{"formula": "SrTiN2", "sg": "P-6m2", "xc": "r²SCAN", "formation enthalpy [eV per atom]": -0.52}
{"formula": "Al2CS", "sg": "R-3m", "xc": "GGA-PBEsol", "formation enthalpy [eV per atom]": -0.45}
{"formula": "cubic ZrO2", "sg": "Fm-3m", "xc": "DFT-LDA", "remark": "doubtful: it includes the strain energy of another functional's geometry", "formation enthalpy [eV per atom]": -3.80, "expt.": "ZrO2 (α, P21/c): formation enthalpy = -1097.5 kJ/mol (298 K)"}
{"formula": "NaAg3I4", "sg": "P-43m", "xc": "GGA-PBE", "remark": "doubtful: it includes the strain energy of another functional's geometry", "formation enthalpy [eV per atom]": -0.59}
{"formula": "ZrReSi", "sg": "P-62m", "xc": "AM05", "remark": "doubtful: it includes the strain energy of another functional's geometry", "formation enthalpy [eV per atom]": -0.84}
{"formula": "NbZr2MoB8", "sg": "Pmmm", "xc": "PET-OMat-S (machine-learned potential)", "formation enthalpy [eV per atom]": -0.74}
{"formula": "niobium mononitride", "sg": "Fm-3m", "xc": "GGA-PBE", "remark": "doubtful: it includes the strain energy of another functional's geometry", "formation enthalpy [eV per atom]": -0.99, "expt.": "NbN (hexagonal): formation enthalpy = -56.8 kcal/mol, or -1.23 eV/atom"}
{"formula": "AgAsO2", "sg": "C2/m", "xc": "SevenNet-0 (machine-learned potential)", "formation enthalpy [eV per atom]": -0.73}
{"formula": "ErNi2Ge", "sg": "Pnma", "xc": "GGA-PBE", "formation enthalpy [eV per atom]": -0.64}
{"formula": "Ca2YMn3O8", "sg": "P4/mmm", "xc": "PBE+U", "formation enthalpy [eV per atom]": -2.70}
{"formula": "K5AuCS", "sg": "R3m", "xc": "PBE+D3(BJ)", "remark": "doubtful: it includes the strain energy of another functional's geometry", "formation enthalpy [eV per atom]": 0.00}
{"formula": "ScP2", "sg": "P6/mmm", "xc": "GGA-PBE", "formation enthalpy [eV per atom]": -0.52}
{"formula": "Ru2CoNiSi8", "sg": "R3m", "xc": "GGA-PBE", "formation enthalpy [eV per atom]": -0.35}
{"formula": "Ni4SiTi3", "sg": "Pm", "xc": "GGA-PBE", "remark": "doubtful: it includes the strain energy of another functional's geometry", "formation enthalpy [eV per atom]": -0.47}
{"formula": "LaTi2RuO6", "sg": "Cm", "xc": "GGA-PBEsol", "formation enthalpy [eV per atom]": -2.46}
{"formula": "V4Ni4SnSi3", "sg": "P-43m", "xc": "GGA-PBE", "formation enthalpy [eV per atom]": -0.24}
{"formula": "Na6SnWO8", "sg": "P2", "xc": "r²SCAN", "remark": "doubtful: it includes the strain energy of another functional's geometry", "formation enthalpy [eV per atom]": -2.04}
{"formula": "BaNi2PAs", "sg": "I4mm", "xc": "DFT-LDA", "formation enthalpy [eV per atom]": -0.77}
{"formula": "Cd2AsI", "sg": "R3m", "xc": "GGA-PBE", "formation enthalpy [eV per atom]": -0.32}
{"formula": "PbGa2ZrO6", "sg": "R32", "xc": "revPBE", "remark": "doubtful: it includes the strain energy of another functional's geometry", "formation enthalpy [eV per atom]": -1.72}
{"formula": "RbTlF4", "sg": "P4/mbm", "xc": "DFT-LDA", "formation enthalpy [eV per atom]": -2.28}
{"formula": "SrCaPb2O6", "sg": "P4/mmm", "xc": "GGA-PBE", "formation enthalpy [eV per atom]": -1.52}
{"formula": "SnGe2C", "sg": "P-6m2", "xc": "GGA-PBE", "formation enthalpy [eV per atom]": 0.48}
{"formula": "Al2PAs", "sg": "C2", "xc": "PET-MAD-S 1.6 (machine-learned potential)", "formation enthalpy [eV per atom]": -0.67}
{"formula": "ScAlO3", "sg": "P4/mbm", "xc": "GGA-PBEsol", "formation enthalpy [eV per atom]": -3.32}
{"formula": "YVSe4", "sg": "P-6m2", "xc": "optB88-vdW", "remark": "doubtful: it includes the strain energy of another functional's geometry", "formation enthalpy [eV per atom]": -0.89}
{"formula": "NbV3O8", "sg": "Cmmm", "xc": "GGA-PBEsol", "formation enthalpy [eV per atom]": -2.55}
{"formula": "Sn3GeSi2N8", "sg": "Pm", "xc": "r²SCAN", "remark": "doubtful: two programs disagree under PBEsol", "formation enthalpy [eV per atom]": -0.29}
{"formula": "tin carbide", "sg": "P63mc", "case": "P63mc (form 2) before relaxation", "xc": "PET-MAD-S 1.6 (machine-learned potential)", "formation enthalpy [eV per atom]": 0.73}
{"formula": "MgZnNF", "sg": "P-6m2", "xc": "PBE+D3", "formation enthalpy [eV per atom]": -1.42}
{"formula": "TaNb3C4", "sg": "C2/m", "xc": "r²SCAN", "formation enthalpy [eV per atom]": -0.71}
{"formula": "half-Heusler HfCoBi", "sg": "F-43m", "xc": "r²SCAN", "formation enthalpy [eV per atom]": -0.35}